Calculated properties

With DFT-r2SCAN, we obtain for BeSiP2 (space group I-42d) a net magnetic moment μ of 0.00 μ_B/atom.
Calculations on RuScGe (space group P-62m) with r²SCAN, with independent particles yield a film k at 365 nm of 3.13 and a film n at 365 nm of 3.00.
Calculations on ordered Mg0.8Cd0.2Te (space group P3m1) (temperature: 300, mass of: Cd, mass: 24.3) with Boltzmann equation in r²SCAN, with Cd's mass set to 24.3 yield an average lattice thermal conductivity at 300 K (BTE, r2SCAN) with the atomic mass of one element changed of 10.31 W/(m K), a largest principal value of the r2SCAN BTE lattice thermal conductivity tensor at 300 K with the mass of one element artificially altered of 10.68 W/(m K), a r2SCAN BTE phonon thermal conductivity κph in the direction of poorest heat conduction at 300 K, with one element assigned a different mass of 9.59 W/(m K), a r2SCAN-BTE phonon thermal conductivity anisotropy factor (highest/lowest direction) at 300 K after changing the atomic mass of one element of 1.11, a direction-averaged κL at 300 K without isotope scattering (r2SCAN phonon BTE, modified atomic mass for one element) of 10.73 W/(m K) and an average frequency-normalised phonon broadening at 300 K from Boltzmann transport in r2SCAN with a modified mass for one element of 1.17 %.
With r²SCAN+rVV10, we obtain for NbLiRb2Se4 (space group Fddd) a ρ of 3.85 g/cm3, a formation energy with respect to competing phases of -4 meV per atom and a cohesive energy per atom of 3.90 eV atom⁻¹.
With r²SCAN+rVV10, we obtain for NbTaB (space group Cmcm) a bulk modulus B of 239 GPa.
Calculations on the (0001) surface of RaAl2O4 (space group P6322) with DFT-r2SCAN yield a specific surface energy of 1.20 J m-2.
Calculations on CaMoN2 (space group P63/mmc) with DFT-r2SCAN yield a shear modulus G of 162 GPa and a Young's modulus of elasticity of 395 GPa.
Calculations on wurtzite-stannite ZnCu2GeTe4 with DFT-r2SCAN yield a ΔHf of -0.23 eV atom⁻¹.